1. amorphous In-Ga mixed oxide with a molar In-to-Ga ratio of 2:1, O atom (bonded to 3 In and 1 Ga; 2.87 Å from the defect) at an O vacancy holding one H (charge -1; as H on metal; the missing O was bonded to 3 In and 1 Ga; nearest metals In at 1.9 Å, Ga at 2.1 Å, In at 2.1 Å, In at 2.6 Å and In at 3.3 Å): HSE06 on r²SCAN geometries (remark: such values missed their lab check; a learned potential made the glass; the structure isn't a minimum in HSE06; it may ionize in a larger cell; metals trap two of the electrons, and in HSE06 such forms are almost never as stable as charge +1) ¹⁷O quadrupole coupling constant (C_Q) -3.38 MHz
2. amorphous In-Ga mixed oxide with a molar In-to-Ga ratio of 1:5, O atom (bonded to 3 Ga; 2.45 Å from the defect) at an O vacancy holding one H (charge -1; as H on metal; the missing O was bonded to 4 Ga; nearest metals Ga at 1.4 Å, Ga at 1.8 Å, Ga at 2.3 Å, Ga at 2.5 Å and Ga at 3.3 Å): DFT-r2SCAN (remark: such values missed their lab check; a learned potential made the glass; it may ionize in a larger cell; metals trap two of the electrons, and in HSE06 such forms are almost never as stable as charge +1) ¹⁷O quadrupole coupling constant (C_Q) 5.28 MHz, quadrupole asymmetry parameter η 0.45
3. non-crystalline In–Ga–Zn oxide with [In]:[Ga]:[Zn] = 2:1:2, O atom (bonded to 1 In, 1 Ga and 2 Zn; 3.54 Å from the defect) at an O vacancy with one H 2.2 Å away (charge -1; as H on metal; the missing O was bonded to 2 In and 1 Zn; the metals nearest to the vacant site are Zn at 1.7 Å, In at 2.0 Å, In at 2.4 Å, Zn at 2.9 Å and Ga at 3.5 Å): HSE06 on r²SCAN geometries (remark: such values missed their lab check; a learned potential made the glass; metals trap two of the electrons, and in HSE06 such forms are almost never as stable as charge +1) ¹⁷O quadrupole coupling constant (C_Q) -2.43 MHz
4. amorphous In-Ga mixed oxide with a molar In-to-Ga ratio of 1:2, O atom (bonded to 3 Ga; 2.35 Å from the defect) at an O vacancy (charge 0; the missing O was bonded to 2 Ga; nearest metals Ga at 1.6 Å, Ga at 1.7 Å, Ga at 2.6 Å, In at 3.3 Å and In at 3.5 Å): HSE06 on r²SCAN geometries (remark: such values missed their lab check; a learned potential made the glass) ¹⁷O quadrupole coupling constant (C_Q) 4.35 MHz
5. amorphous Ga-Zn mixed oxide with a molar Ga-to-Zn ratio of 5:1, O atom (bonded to 3 Ga at 1.87 to 2.19 Å), defect-free, quenched sample 8: HSE06 on r²SCAN geometries (remark: such values missed their lab check; a learned potential made the glass) ¹⁷O quadrupole coupling constant (C_Q) 4.39 MHz
6. non-crystalline In–Ga–Zn oxide with [In]:[Ga]:[Zn] = 1:3:2, O atom (bonded to 2 In, 1 Ga and 1 Zn; 3.88 Å from the defect) at interstitial H (charge +1; as a hydroxyl; nearest metals Zn at 2.3 Å, Ga at 2.3 Å, Zn at 2.8 Å, Ga at 2.9 Å and Ga at 3.0 Å): DFT-r2SCAN (remark: such values missed their lab check; a learned potential made the glass; includes a lasting rearrangement of the glass) ¹⁷O quadrupole coupling constant (C_Q) -2.58 MHz, quadrupole asymmetry parameter η 0.73
7. non-crystalline In–Ga–Zn oxide with [In]:[Ga]:[Zn] = 1:2:1, O atom (bonded to 1 In, 1 Ga and 1 Zn; 3.74 Å from the defect) at an O vacancy (charge 0; the missing O was bonded to 1 In and 2 Ga; nearest metals Ga at 1.5 Å, Ga at 1.8 Å, In at 2.9 Å, In at 2.9 Å and Zn at 3.2 Å): HSE06 on r²SCAN geometries (remark: such values missed their lab check; a learned potential made the glass) ¹⁷O quadrupole coupling constant (C_Q) 5.04 MHz
8. amorphous In-Zn mixed oxide with a molar In-to-Zn ratio of 1:2, O atom (bonded to 2 In and 2 Zn; 3.65 Å from the defect) at an O vacancy holding one H (charge +1; as H on metal; the missing O was bonded to 4 Zn; nearest metals Zn at 1.9 Å, Zn at 1.9 Å, Zn at 2.4 Å, Zn at 3.1 Å and Zn at 3.2 Å): DFT-r2SCAN (remark: such values missed their lab check; a learned potential made the glass; the sign means little, as η is near 1) ¹⁷O quadrupole coupling constant (C_Q) 2.09 MHz, quadrupole asymmetry parameter η 0.96
9. non-crystalline In–Ga–Zn oxide with [In]:[Ga]:[Zn] = 10:1:1, O atom (bonded to 4 In; 3.82 Å from the defect) at an O vacancy (charge 0; the missing O was bonded to 4 In; nearest metals In at 1.8 Å, In at 2.0 Å, In at 2.4 Å, In at 2.7 Å and In at 3.9 Å): DFT-r2SCAN (remark: such values missed their lab check; a learned potential made the glass) ¹⁷O quadrupole coupling constant (C_Q) 1.12 MHz, quadrupole asymmetry parameter η 0.88
10. amorphous In-Zn mixed oxide with a molar In-to-Zn ratio of 5:1, O atom (of a hydroxyl; neighbours In at 2.15 Å (which has 5 O), In at 2.23 Å (5 O), In at 2.44 Å (6 O); H at 0.983 Å; 0.98 Å from the defect) at interstitial H (charge +1; as a hydroxyl; nearest metals In at 2.6 Å, In at 2.8 Å, In at 2.9 Å, In at 2.9 Å and In at 3.1 Å): LAK on r²SCAN geometries (remark: such values missed their lab check; a learned potential made the glass) ¹⁷O quadrupole coupling constant (C_Q) -6.22 MHz, quadrupole asymmetry parameter η 0.41
11. amorphous In-Ga-Zn oxide (In:Ga:Zn = 2:3:1), O atom (bonded to 1 In, 1 Ga and 2 Zn; 2.87 Å from the defect) at an O vacancy holding two H (charge +2; as one H on metal and a hydroxyl; the missing O was bonded to 1 In and 2 Ga; nearest metals Ga at 1.9 Å, In at 2.1 Å, Ga at 2.5 Å, In at 3.1 Å and Ga at 3.5 Å): HSE06 on r²SCAN geometries (remark: such values missed their lab check; a learned potential made the glass) ¹⁷O quadrupole coupling constant (C_Q) -1.70 MHz
12. non-crystalline In–Ga–Zn oxide with [In]:[Ga]:[Zn] = 1:4:1, O atom (bonded to 2 In and 1 Ga at 1.87 to 2.18 Å), defect-free, quenched sample 6: DFT-r2SCAN (remark: such values missed their lab check; a learned potential made the glass) ¹⁷O quadrupole coupling constant (C_Q) 5.34 MHz, quadrupole asymmetry parameter η 0.72
13. amorphous In-Zn oxide (In:Zn = 1:1), O atom (bonded to 3 In at 2.08 to 2.16 Å), defect-free, quenched sample 7: DFT-r2SCAN (remark: such values missed their lab check; a learned potential made the glass) ¹⁷O quadrupole coupling constant (C_Q) 4.26 MHz, quadrupole asymmetry parameter η 0.67
14. non-crystalline In–Ga–Zn oxide with [In]:[Ga]:[Zn] = 1:1:2, O atom (bonded to 1 In, 2 Ga and 1 Zn; to 2 Ga and 1 Zn without the defect; 2.90 Å from the defect) at interstitial H (charge +1; as a hydroxyl; nearest metals Zn at 2.4 Å, Zn at 2.4 Å, Zn at 2.5 Å, In at 2.7 Å and Zn at 2.8 Å): DFT-r2SCAN (remark: such values missed their lab check; a learned potential made the glass; includes a lasting rearrangement of the glass; the sign means little, as η is near 1) ¹⁷O quadrupole coupling constant (C_Q) -3.04 MHz, quadrupole asymmetry parameter η 0.93
15. non-crystalline In–Ga–Zn oxide with [In]:[Ga]:[Zn] = 3:2:1, O atom (bonded to 2 In and 2 Ga at 2.00 to 2.28 Å), defect-free, quenched sample 8: HSE06 on r²SCAN geometries (remark: such values missed their lab check; a learned potential made the glass) ¹⁷O quadrupole coupling constant (C_Q) -2.75 MHz
16. amorphous Ga-Zn mixed oxide with a molar Ga-to-Zn ratio of 1:5, O atom (bonded to 1 Ga and 3 Zn; 2.84 Å from the defect) at an O vacancy (charge 0; the missing O was bonded to 1 Ga and 2 Zn; nearest metals Ga at 1.5 Å, Zn at 1.5 Å, Zn at 1.8 Å, Ga at 3.1 Å and Zn at 3.2 Å): DFT-r2SCAN (remark: such values missed their lab check; a learned potential made the glass) ¹⁷O quadrupole coupling constant (C_Q) -3.33 MHz, quadrupole asymmetry parameter η 0.12